HSE06 on r2SCAN geometries run on amorphous In-Ga-Zn-O (In:Ga:Zn = 2:1:2), In atom (neighbours O at 2.13, 2.17, 2.18, 2.21, 2.21 and 2.24 Å; nearest metal Zn at 2.96 Å; 4.85 Å from the defect) at an O vacancy (charge +1; the missing O was bonded to 1 In and 3 Zn; nearest metals In at 2.2 Å, Zn at 2.2 Å, Zn at 2.3 Å, Zn at 2.5 Å and Zn at 3.7 Å) (remark: not checked against measurements; a learned potential made the glass; it may ionize in a larger cell; this method's Ga and In couplings were 30 to 70% too small in two measured radicals; the isotropic part lacks core polarization; this form is never the stable one in HSE06) finished: isotropic ¹¹⁵In hyperfine coupling = 116 MHz, principal ¹¹⁵In hyperfine value (smallest in size) = 115 MHz, principal ¹¹⁵In hyperfine value (middle in size) = 116 MHz, principal ¹¹⁵In hyperfine value (largest in size) = 117 MHz
r2SCAN run on InGaZnO4 with an amorphous structure, In atom (neighbours O at 2.10, 2.10, 2.16, 2.17, 2.21 and 2.45 Å; nearest metal Ga at 3.06 Å; 5.3 Å from the defect) at an O vacancy holding one H (charge 0; as H on metal; the missing O was bonded to 2 In, 1 Ga and 1 Zn; nearest metals In at 1.9 Å, In at 2.1 Å, Zn at 2.2 Å, Ga at 3.3 Å and Ga at 3.4 Å) (remark: not checked against measurements; a learned potential made the glass; it may ionize in a larger cell; this method's Ga and In couplings were 30 to 70% too small in two measured radicals; the isotropic part lacks core polarization; this form is never the stable one in HSE06) finished: isotropic ¹¹⁵In hyperfine coupling = 127 MHz, principal ¹¹⁵In hyperfine value (smallest in size) = 125 MHz, principal ¹¹⁵In hyperfine value (middle in size) = 125 MHz, principal ¹¹⁵In hyperfine value (largest in size) = 130 MHz
HSE06 on r2SCAN geometries run on amorphous In-Ga-Zn-O (In:Ga:Zn = 4:2:3), In atom (neighbours O at 2.05, 2.15, 2.15, 2.18 and 2.25 Å; nearest metal Zn at 3.00 Å; 5.08 Å from the defect) at an O vacancy (charge +1; the missing O was bonded to 1 In, 1 Ga and 2 Zn; nearest metals Ga at 1.9 Å, Zn at 2.2 Å, Zn at 2.2 Å, In at 2.9 Å and Ga at 3.2 Å) (remark: not checked against measurements; a learned potential made the glass; this method's Ga and In couplings were 30 to 70% too small in two measured radicals; the isotropic part lacks core polarization; this form is never the stable one in HSE06) finished: isotropic ¹¹⁵In hyperfine coupling = 51.8 MHz, principal ¹¹⁵In hyperfine value (smallest in size) = 50.4 MHz, principal ¹¹⁵In hyperfine value (middle in size) = 50.7 MHz, principal ¹¹⁵In hyperfine value (largest in size) = 54.3 MHz
HSE06 on r2SCAN geometries run on amorphous In-Zn oxide (In:Zn = 1:2), In atom (neighbours O at 2.09, 2.09, 2.09, 2.16 and 2.29 Å; nearest metal In at 3.22 Å; 3.16 Å from the defect) at an O vacancy holding one H (charge 0; as H on metal; the missing O was bonded to 1 In and 2 Zn; nearest metals Zn at 1.8 Å, Zn at 2.0 Å, In at 2.1 Å, In at 3.2 Å and Zn at 3.3 Å) (remark: not checked against measurements; a learned potential made the glass; it may ionize in a larger cell; this method's Ga and In couplings were 30 to 70% too small in two measured radicals; the isotropic part lacks core polarization; this form is never the stable one in HSE06) finished: isotropic ¹¹⁵In hyperfine coupling = 139 MHz, principal ¹¹⁵In hyperfine value (smallest in size) = 136 MHz, principal ¹¹⁵In hyperfine value (middle in size) = 136 MHz, principal ¹¹⁵In hyperfine value (largest in size) = 146 MHz
r2SCAN run on amorphous In-Ga-Zn-O (In:Ga:Zn = 1:1:2), metal with the most spin at an O vacancy holding one H (charge 0; with one electron trapped on metals) (remark: not checked against measurements; a learned potential made the glass; this method's Ga and In couplings were 30 to 70% too small in two measured radicals; the isotropic part lacks core polarization; such forms are almost never the stable ones; most sites may ionize in a larger cell) finished: isotropic ¹¹⁵In hyperfine coupling (mean over 9 sites where that is In) = 3875 MHz, isotropic ¹¹⁵In hyperfine coupling (lowest of 9 sites where that is In) = 1971 MHz, isotropic ¹¹⁵In hyperfine coupling (highest of 9 sites where that is In) = 5841 MHz, scatter (1σ) of the isotropic ¹¹⁵In hyperfine coupling (over 9 sites where that is In) = 1501 MHz
HSE06 on r2SCAN geometries run on amorphous indium-gallium oxide (1:2 In:Ga), In atom (neighbours O at 2.14, 2.17, 2.18, 2.19, 2.24 and 2.32 Å; nearest metal Ga at 3.10 Å; 4.77 Å from the defect) at an O vacancy holding one H (charge 0; as H on metal; the missing O was bonded to 2 In and 1 Ga; nearest metals Ga at 1.6 Å, In at 2.2 Å, In at 2.7 Å, Ga at 3.1 Å and Ga at 3.4 Å) (remark: not checked against measurements; a learned potential made the glass; this method's Ga and In couplings were 30 to 70% too small in two measured radicals; the isotropic part lacks core polarization; this form is never the stable one in HSE06) finished: isotropic ¹¹⁵In hyperfine coupling = 92.0 MHz, principal ¹¹⁵In hyperfine value (smallest in size) = 89.0 MHz, principal ¹¹⁵In hyperfine value (middle in size) = 89.0 MHz, principal ¹¹⁵In hyperfine value (largest in size) = 98.0 MHz
HSE06 on r2SCAN geometries run on amorphous In-Ga-Zn-O (In:Ga:Zn = 2:1:1), In atom (neighbours O at 2.03, 2.17, 2.18, 2.18 and 2.20 Å; nearest metal Zn at 2.77 Å; 2.17 Å from the defect) at an O vacancy (charge +1; the missing O was bonded to 1 In, 1 Ga and 1 Zn; nearest metals Zn at 1.7 Å, Ga at 2.0 Å, In at 2.2 Å, Ga at 2.8 Å and Zn at 3.5 Å) (remark: not checked against measurements; a learned potential made the glass; it may ionize in a larger cell; this method's Ga and In couplings were 30 to 70% too small in two measured radicals; the isotropic part lacks core polarization; this form is never the stable one in HSE06) finished: isotropic ¹¹⁵In hyperfine coupling = 590 MHz, principal ¹¹⁵In hyperfine value (smallest in size) = 544 MHz, principal ¹¹⁵In hyperfine value (middle in size) = 546 MHz, principal ¹¹⁵In hyperfine value (largest in size) = 679 MHz
HSE06 on r2SCAN geometries run on amorphous In-Ga-Zn-O (In:Ga:Zn = 3:1:2), In atom (neighbours O at 2.05, 2.09, 2.12, 2.32, 2.38 and 2.48 Å; nearest metal Zn at 3.13 Å; 4.02 Å from the defect) at an O vacancy (charge +1; the missing O was bonded to 1 In, 1 Ga and 2 Zn; nearest metals Ga at 1.8 Å, In at 2.0 Å, Zn at 2.6 Å, Zn at 2.8 Å and Zn at 2.9 Å) (remark: not checked against measurements; a learned potential made the glass; the structure isn't a minimum in HSE06; this method's Ga and In couplings were 30 to 70% too small in two measured radicals; the isotropic part lacks core polarization; this form is never the stable one in HSE06) finished: isotropic ¹¹⁵In hyperfine coupling = 77.2 MHz, principal ¹¹⁵In hyperfine value (smallest in size) = 71.9 MHz, principal ¹¹⁵In hyperfine value (middle in size) = 73.1 MHz, principal ¹¹⁵In hyperfine value (largest in size) = 86.5 MHz
r2SCAN run on amorphous In-Ga-Zn-O (In:Ga:Zn = 5:1:6), In atom (neighbours O at 2.07, 2.09, 2.13, 2.21 and 2.39 Å; nearest metal In at 3.27 Å; 2.24 Å from the defect) at an O vacancy (charge +1; the missing O was bonded to 4 In; nearest metals In at 1.7 Å, In at 2.2 Å, In at 2.3 Å, In at 2.4 Å and Zn at 3.7 Å) (remark: not checked against measurements; a learned potential made the glass; it may ionize in a larger cell; this method's Ga and In couplings were 30 to 70% too small in two measured radicals; the isotropic part lacks core polarization; this form is never the stable one in HSE06) finished: isotropic ¹¹⁵In hyperfine coupling = 401 MHz, principal ¹¹⁵In hyperfine value (smallest in size) = 395 MHz, principal ¹¹⁵In hyperfine value (middle in size) = 396 MHz, principal ¹¹⁵In hyperfine value (largest in size) = 413 MHz
HSE06 on r2SCAN geometries run on amorphous In-Ga-Zn-O (In:Ga:Zn = 1:2:1), In atom (neighbours O at 2.00, 2.10, 2.16, 2.17 and 2.27 Å; nearest metal Zn at 3.10 Å; 4.78 Å from the defect) at an O vacancy holding one H (charge 0; as H on metal; the missing O was bonded to 1 In and 2 Ga; nearest metals Ga at 1.9 Å, Ga at 1.9 Å, Zn at 3.0 Å, Ga at 3.1 Å and Ga at 3.2 Å) (remark: not checked against measurements; a learned potential made the glass; this method's Ga and In couplings were 30 to 70% too small in two measured radicals; the isotropic part lacks core polarization; this form is never the stable one in HSE06) finished: isotropic ¹¹⁵In hyperfine coupling = 264 MHz, principal ¹¹⁵In hyperfine value (smallest in size) = 256 MHz, principal ¹¹⁵In hyperfine value (middle in size) = 256 MHz, principal ¹¹⁵In hyperfine value (largest in size) = 279 MHz
r2SCAN run on amorphous In-Zn oxide (In:Zn = 1:3), In atom (neighbours O at 2.12, 2.12, 2.13, 2.16 and 2.30 Å; nearest metal Zn at 2.86 Å; 4.74 Å from the defect) at an O vacancy (charge +1; the missing O was bonded to 2 In and 2 Zn; nearest metals Zn at 1.8 Å, Zn at 2.3 Å, In at 2.4 Å, In at 2.6 Å and Zn at 2.8 Å) (remark: not checked against measurements; a learned potential made the glass; it may ionize in a larger cell; this method's Ga and In couplings were 30 to 70% too small in two measured radicals; the isotropic part lacks core polarization; this form is never the stable one in HSE06) finished: isotropic ¹¹⁵In hyperfine coupling = 200 MHz, principal ¹¹⁵In hyperfine value (smallest in size) = 198 MHz, principal ¹¹⁵In hyperfine value (middle in size) = 199 MHz, principal ¹¹⁵In hyperfine value (largest in size) = 203 MHz
HSE06 on r2SCAN geometries run on amorphous In-Ga-Zn-O (In:Ga:Zn = 4:1:1), In atom (neighbours O at 2.11, 2.14, 2.16, 2.20, 2.22 and 2.40 Å; nearest metal In at 3.16 Å; 2.77 Å from the defect) at interstitial H (charge 0; as H on metal; nearest metals Zn at 1.7 Å, In at 2.7 Å, In at 2.7 Å, In at 2.8 Å and In at 3.0 Å) (remark: a learned potential made the glass; this method's Ga and In couplings were 30 to 70% too small in two measured radicals; the isotropic part lacks core polarization; this form is never the stable one in HSE06) finished: isotropic ¹¹⁵In hyperfine coupling = -56.2 MHz, principal ¹¹⁵In hyperfine value (smallest in size) = -55.4 MHz, principal ¹¹⁵In hyperfine value (middle in size) = -56.3 MHz, principal ¹¹⁵In hyperfine value (largest in size) = -56.9 MHz
HSE06 on r2SCAN geometries run on amorphous In-Ga-Zn-O (In:Ga:Zn = 3:2:1), In atom (neighbours O at 2.05, 2.06, 2.07 and 2.08 Å; nearest metal Zn at 3.11 Å; 4.8 Å from the defect) at an O vacancy (charge +1; the missing O was bonded to 1 In and 2 Ga; nearest metals Ga at 1.8 Å, Ga at 2.1 Å, In at 2.6 Å, Ga at 3.3 Å and Zn at 3.6 Å) (remark: not checked against measurements; a learned potential made the glass; it may ionize in a larger cell; this method's Ga and In couplings were 30 to 70% too small in two measured radicals; the isotropic part lacks core polarization; this form is never the stable one in HSE06) finished: isotropic ¹¹⁵In hyperfine coupling = 112 MHz, principal ¹¹⁵In hyperfine value (smallest in size) = 111 MHz, principal ¹¹⁵In hyperfine value (middle in size) = 111 MHz, principal ¹¹⁵In hyperfine value (largest in size) = 116 MHz
HSE06 on r2SCAN geometries run on amorphous In-Ga-Zn-O (In:Ga:Zn = 10:1:1), In atom (neighbours O at 2.11, 2.14, 2.25, 2.34, 2.38 and 2.41 Å; nearest metal Ga at 3.17 Å; 5.49 Å from the defect) at an O vacancy (charge +1; the missing O was bonded to 3 In and 1 Zn; nearest metals In at 2.2 Å, In at 2.2 Å, Zn at 2.7 Å, In at 2.8 Å and Zn at 3.7 Å) (remark: not checked against measurements; a learned potential made the glass; this method's Ga and In couplings were 30 to 70% too small in two measured radicals; the isotropic part lacks core polarization; this form is never the stable one in HSE06) finished: isotropic ¹¹⁵In hyperfine coupling = 73.9 MHz, principal ¹¹⁵In hyperfine value (smallest in size) = 73.0 MHz, principal ¹¹⁵In hyperfine value (middle in size) = 73.2 MHz, principal ¹¹⁵In hyperfine value (largest in size) = 75.5 MHz
LAK on r2SCAN geometries run on amorphous indium-zinc oxide (2:1 In:Zn), In atom (neighbours O at 2.12, 2.15, 2.19, 2.21, 2.26 and 2.43 Å; nearest metal Zn at 3.11 Å; 5.46 Å from the defect) at an O vacancy holding one H (charge 0; as H on metal; the missing O was bonded to 4 In; nearest metals In at 2.0 Å, In at 2.2 Å, In at 2.2 Å, In at 2.7 Å and Zn at 3.6 Å) (remark: not checked against measurements; a learned potential made the glass; it may ionize in a larger cell; the isotropic part lacks core polarization; this form is never the stable one in HSE06) finished: isotropic ¹¹⁵In hyperfine coupling = 86.0 MHz, principal ¹¹⁵In hyperfine value (smallest in size) = 83.0 MHz, principal ¹¹⁵In hyperfine value (middle in size) = 83.0 MHz, principal ¹¹⁵In hyperfine value (largest in size) = 90.0 MHz
HSE06 on r2SCAN geometries run on amorphous indium-gallium oxide (1:1 In:Ga), In atom (neighbours O at 2.08, 2.08, 2.09, 2.10 and 2.26 Å; nearest metal Ga at 3.29 Å; 6.06 Å from the defect) at an O vacancy holding one H (charge 0; as H on metal; the missing O was bonded to 2 In and 1 Ga; nearest metals Ga at 1.8 Å, In at 2.3 Å, In at 2.6 Å, In at 3.7 Å and In at 3.7 Å) (remark: not checked against measurements; a learned potential made the glass; it may ionize in a larger cell; this method's Ga and In couplings were 30 to 70% too small in two measured radicals; the isotropic part lacks core polarization; this form is never the stable one in HSE06) finished: isotropic ¹¹⁵In hyperfine coupling = 91.0 MHz, principal ¹¹⁵In hyperfine value (smallest in size) = 89.0 MHz, principal ¹¹⁵In hyperfine value (middle in size) = 89.0 MHz, principal ¹¹⁵In hyperfine value (largest in size) = 94.0 MHz
r2SCAN run on amorphous In-Ga-Zn-O (In:Ga:Zn = 1:3:6), In atom (neighbours O at 2.07, 2.16, 2.29 and 2.63 Å; nearest metal Zn at 3.20 Å; 2.04 Å from the defect) with the most spin in its sphere at an O vacancy (charge +1; the missing O was bonded to 1 In and 2 Zn; nearest metals In at 2.0 Å, Zn at 2.5 Å, Zn at 2.9 Å, Zn at 2.9 Å and Zn at 3.0 Å) (remark: not checked against measurements; a learned potential made the glass; it may ionize in a larger cell; this method's Ga and In couplings were 30 to 70% too small in two measured radicals; the isotropic part lacks core polarization; this form is never the stable one in HSE06) finished: isotropic ¹¹⁵In hyperfine coupling = 5720 MHz, principal ¹¹⁵In hyperfine value (smallest in size) = 5644 MHz, principal ¹¹⁵In hyperfine value (middle in size) = 5648 MHz, principal ¹¹⁵In hyperfine value (largest in size) = 5866 MHz
HSE06 on r2SCAN geometries run on amorphous In-Ga-Zn-O (In:Ga:Zn = 3:1:1), In atom (neighbours O at 2.11, 2.13, 2.16 and 2.18 Å; H at 1.96 Å; nearest metal Ga at 3.40 Å; 1.96 Å from the defect) at an O vacancy holding one H (charge 0; as H on metal; the missing O was bonded to 3 In; nearest metals In at 2.0 Å, In at 2.1 Å, In at 2.1 Å, Ga at 3.5 Å and In at 3.8 Å) (remark: not checked against measurements; a learned potential made the glass; it may ionize in a larger cell; this method's Ga and In couplings were 30 to 70% too small in two measured radicals; the isotropic part lacks core polarization; this form is never the stable one in HSE06) finished: isotropic ¹¹⁵In hyperfine coupling = 131 MHz, principal ¹¹⁵In hyperfine value (smallest in size) = 117 MHz, principal ¹¹⁵In hyperfine value (middle in size) = 118 MHz, principal ¹¹⁵In hyperfine value (largest in size) = 158 MHz
LAK on r2SCAN geometries run on amorphous indium-gallium oxide (2:1 In:Ga), In atom (neighbours O at 2.08, 2.12, 2.17, 2.21 and 2.42 Å; nearest metal In at 3.18 Å; 2.01 Å from the defect) at an O vacancy (charge +1; the missing O was bonded to 2 In and 1 Ga; nearest metals Ga at 1.9 Å, In at 2.0 Å, In at 2.7 Å, In at 3.3 Å and In at 3.5 Å) (remark: not checked against measurements; a learned potential made the glass; it may ionize in a larger cell; the isotropic part lacks core polarization; this form is never the stable one in HSE06) finished: isotropic ¹¹⁵In hyperfine coupling = 902 MHz, principal ¹¹⁵In hyperfine value (smallest in size) = 858 MHz, principal ¹¹⁵In hyperfine value (middle in size) = 861 MHz, principal ¹¹⁵In hyperfine value (largest in size) = 987 MHz
HSE06 on r2SCAN geometries run on amorphous indium-zinc oxide (1:1 In:Zn), In atom (neighbours O at 2.12, 2.15, 2.19, 2.26 and 2.32 Å; nearest metal Zn at 3.04 Å; 2.18 Å from the defect) with the most spin in its sphere at an O vacancy (charge +1; the missing O was bonded to 2 In and 3 Zn; nearest metals Zn at 1.9 Å, In at 2.2 Å, Zn at 2.4 Å, Zn at 2.6 Å and In at 2.6 Å) (remark: not checked against measurements; a learned potential made the glass; it may ionize in a larger cell; this method's Ga and In couplings were 30 to 70% too small in two measured radicals; the isotropic part lacks core polarization; this form is never the stable one in HSE06) finished: isotropic ¹¹⁵In hyperfine coupling = 1919 MHz, principal ¹¹⁵In hyperfine value (smallest in size) = 1856 MHz, principal ¹¹⁵In hyperfine value (middle in size) = 1858 MHz, principal ¹¹⁵In hyperfine value (largest in size) = 2043 MHz
r2SCAN run on amorphous In-Ga-Zn-O (In:Ga:Zn = 1:1:4), In atom (neighbours O at 2.09, 2.11, 2.12, 2.13 and 2.21 Å; nearest metal Zn at 2.98 Å; 3.13 Å from the defect) at interstitial H (charge 0; as H on metal; nearest metals Zn at 1.8 Å, Zn at 1.8 Å, Ga at 3.1 Å, In at 3.1 Å and Zn at 3.2 Å) (remark: a learned potential made the glass; the structure isn't a minimum in HSE06; this method's Ga and In couplings were 30 to 70% too small in two measured radicals; the isotropic part lacks core polarization; this form is never the stable one in HSE06) finished: isotropic ¹¹⁵In hyperfine coupling = -52.9 MHz, principal ¹¹⁵In hyperfine value (smallest in size) = -51.5 MHz, principal ¹¹⁵In hyperfine value (middle in size) = -52.1 MHz, principal ¹¹⁵In hyperfine value (largest in size) = -55.0 MHz
LAK on r2SCAN geometries run on amorphous In-Ga-Zn-O (In:Ga:Zn = 2:3:1), In atom (neighbours O at 2.11, 2.11, 2.13, 2.21, 2.24 and 2.39 Å; nearest metal Ga at 2.87 Å; 4.83 Å from the defect) at an O vacancy (charge +1; the missing O was bonded to 2 In and 2 Ga; nearest metals In at 2.0 Å, In at 2.4 Å, Ga at 2.4 Å, Ga at 2.7 Å and Zn at 3.1 Å) (remark: not checked against measurements; a learned potential made the glass; it may ionize in a larger cell; the isotropic part lacks core polarization; this form is never the stable one in HSE06) finished: isotropic ¹¹⁵In hyperfine coupling = 88.0 MHz, principal ¹¹⁵In hyperfine value (smallest in size) = 87.0 MHz, principal ¹¹⁵In hyperfine value (middle in size) = 87.0 MHz, principal ¹¹⁵In hyperfine value (largest in size) = 90.0 MHz
LAK on r2SCAN geometries run on amorphous indium-zinc oxide (5:1 In:Zn), In atom (neighbours O at 2.05, 2.21, 2.23, 2.23, 2.33 and 2.52 Å; nearest metal In at 3.11 Å; 6.82 Å from the defect) at an O vacancy holding one H (charge 0; as H on metal; the missing O was bonded to 3 In and 1 Zn; nearest metals Zn at 2.1 Å, In at 2.1 Å, In at 2.2 Å, In at 2.4 Å and In at 3.4 Å) (remark: not checked against measurements; a learned potential made the glass; it may ionize in a larger cell; the isotropic part lacks core polarization; this form is never the stable one in HSE06) finished: isotropic ¹¹⁵In hyperfine coupling = 54.6 MHz, principal ¹¹⁵In hyperfine value (smallest in size) = 52.3 MHz, principal ¹¹⁵In hyperfine value (middle in size) = 53.0 MHz, principal ¹¹⁵In hyperfine value (largest in size) = 58.5 MHz